{"compound": "HfFe2In", "space_group": "#123", "method": "DFT (r2SCAN)", "remark": "doubtful", "incompressibility [GPa]": 106}
{"compound": "Sc2Rh4ZnPb", "space_group": "#166", "method": "DFT (PBEsol)", "incompressibility [GPa]": 169}
{"compound": "MgY2S3", "space_group": "#164", "method": "HSE03", "incompressibility [GPa]": 88}
{"compound": "CaTiAs2O8", "space_group": "#147", "method": "MACE-MPA-0 (machine-learned potential)", "remark": "doubtful", "incompressibility [GPa]": 82}
{"compound": "Y3Pt2Au3", "space_group": "#189", "method": "SevenNet-0 (machine-learned potential)", "incompressibility [GPa]": 91}
{"compound": "NaK3ZrSe2S2", "space_group": "Cmm2", "method": "PET-MAD-S 1.6+D3(BJ) (machine-learned potential)", "incompressibility [GPa]": 9}
{"compound": "TiCo5As", "space_group": "#123", "method": "PET-OMat-S (machine-learned potential)", "incompressibility [GPa]": 161}
{"compound": "In6PAs5", "space_group": "#146", "method": "PET-MAD-S 1.6 (machine-learned potential)", "incompressibility [GPa]": 58}
{"compound": "B2 InY", "method": "DFT (r2SCAN)", "incompressibility [GPa]": 62}
{"compound": "Mg3HgAu2", "space_group": "#123", "system": "on the lattice of Mg3IrAu2", "method": "DFT (PBEsol)", "incompressibility [GPa]": 131}
{"compound": "ScCrB4", "space_group": "#65", "method": "PET-OMat-S (machine-learned potential)", "incompressibility [GPa]": 222}
{"compound": "YTiGe", "space_group": "#129", "method": "DFT (r2SCAN)", "incompressibility [GPa]": 93}